1. Co₃PtPdNi₇ intermetallic [Fmmm]: DFT-PBEsol DOS near E_F (about ±0.4 eV) 1.366 states/eV per atom, spin polarisation of the electronic states near the Fermi level -68.95 %, maximum atom-resolved spin moment 1.830 Bohr magnetons
2. Sc₄RuPd₂Zn intermetallic [R3̄m]: r2SCAN+rVV10 DOS near E_F (about ±0.2 eV) 0.514 states/eV per atom